We ran RPBE on r²SCAN geometries on the Si PKA in SiO2 (low-quartz structure, supercell of 180 atoms at 0 K, struck atom bound to 4 O and launched with 35.7 eV along [-0.06 -0.94 1 0.29], 48° from the vector to a bonded atom, O at forward distance 1.1 Å and lateral offset 1.2 Å, one simulation) (remark: not checked against measurements) and found that its potential energy over the perfect crystal's (at the trajectory's highest frame) is 27.28 eV.
When the band of the Hf-O stretch of O bonded to Hf and Ta (mixed with the antisymmetric Hf-O stretch of O bonded to three Hf and Ta; one mode per cell) at the reacting site after the step O-H* + TaCl5 → O-TaCl4* + HCl on hydroxylated m-HfO2(-111) with 2.3 terminal and 2.3 bridging OH groups per nm² (simulation cell of 1.3 nm²) is calculated with DFT (PBEsol) (remark: the product may have lower forms), the mean length of the stretching bonds is 2.103 Å.